According to a model fitted to full electron-phonon transport (PBEsol, on bands fitted to HSE06's, with spin-orbit coupling), tungsten sulfoselenide (P6̄m2, No. 187) (carriers: electrons) has an optimized power factor S²σ for electron doping (directional mean, model calibrated on full matrix elements) of 45 μW/(cm K²).

According to a model fitted to full electron-phonon transport (PBEsol, on bands fitted to HSE06's, with spin-orbit coupling), cubic boron arsenide (carriers: electrons) has an optimized power factor S²σ for electron doping (directional mean, model calibrated on full matrix elements) of 180 μW/(cm K²).

According to a model fitted to full electron-phonon transport (PBEsol, on bands fitted to HSE06's), zinc hydride (P4₂/mnm, No. 136) (carriers: electrons) has an optimized power factor S²σ for electron doping (directional mean, model calibrated on full matrix elements) of 42 μW/(cm K²).

According to a model fitted to full electron-phonon transport (PBEsol, on bands fitted to HSE06's, with spin-orbit coupling), 3R-molybdenum diselenide (carriers: electrons) (remark: not converged) has an optimized power factor S²σ for electron doping (directional mean, model calibrated on full matrix elements) of 33 μW/(cm K²).

At the a model fitted to full electron-phonon transport (PBEsol, on bands fitted to HSE06's) level, CuAlTeSe (P2221) (carriers: electrons) shows an optimized power factor S²σ for electron doping (directional mean, model calibrated on full matrix elements) of 11 μW/(cm K²).

According to a model fitted to full electron-phonon transport (PBEsol, on bands fitted to HSE06's), indium monosulfide (R3m, No. 160) (carriers: electrons) has an optimized power factor S²σ for electron doping (directional mean, model calibrated on full matrix elements) of 7.1 μW/(cm K²).

At the a model fitted to full electron-phonon transport (PBEsol, on bands fitted to HSE06's, with spin-orbit coupling) level, K2PtH4 (P4/mmm) (carriers: electrons) shows an optimized power factor S²σ for electron doping (directional mean, model calibrated on full matrix elements) of 3.8 μW/(cm K²).

At the a model fitted to full electron-phonon transport (PBEsol, on bands fitted to HSE06's) level, PbSb2O6-type calcium metaantimonate (P3̄1m, No. 162) (carriers: electrons) shows an optimized power factor S²σ for electron doping (directional mean, model calibrated on full matrix elements) of 2.6 μW/(cm K²).

According to a model fitted to full electron-phonon transport (PBEsol, on bands fitted to HSE06's), calcium gallate (Fd3̄m, No. 227) (carriers: electrons) has an optimized power factor S²σ for electron doping (directional mean, model calibrated on full matrix elements) of 4.4 μW/(cm K²).

According to a model fitted to full electron-phonon transport (PBEsol, on bands fitted to HSE06's, with spin-orbit coupling), GaAlP₂ (P4̄m2, No. 115) (carriers: electrons) has an optimized power factor S²σ for electron doping (directional mean, model calibrated on full matrix elements) of 29 μW/(cm K²).

According to a model fitted to full electron-phonon transport (PBEsol, on bands fitted to HSE06's), CsPrMgCd₂S₅ (P3m1, No. 156) (carriers: electrons) has an optimized power factor S²σ for electron doping (directional mean, model calibrated on full matrix elements) of 2.6 μW/(cm K²).

At the a model fitted to full electron-phonon transport (PBEsol, on bands fitted to HSE06's) level, Zn₂GaAsS₂ (Cmc2₁, No. 36) (carriers: electrons) shows an optimized power factor S²σ for electron doping (directional mean, model calibrated on full matrix elements) of 6.2 μW/(cm K²).

At the a model fitted to full electron-phonon transport (PBEsol, on bands fitted to HSE06's) level, TbBiO₃ (R3̄, No. 148) (carriers: electrons) shows an optimized power factor S²σ for electron doping (directional mean, model calibrated on full matrix elements) of 2.9 μW/(cm K²).

According to a model fitted to full electron-phonon transport (PBEsol, on bands fitted to HSE06's), delafossite silver aluminate (R3̄m, No. 166) (carriers: electrons) has an optimized power factor S²σ for electron doping (directional mean, model calibrated on full matrix elements) of 8.4 μW/(cm K²).

At the a model fitted to full electron-phonon transport (PBEsol, on bands fitted to HSE06's) level, stannite CuZn₂GaSe₄ (I4̄2m, No. 121) (carriers: electrons) shows an optimized power factor S²σ for electron doping (directional mean, model calibrated on full matrix elements) of 8.6 μW/(cm K²).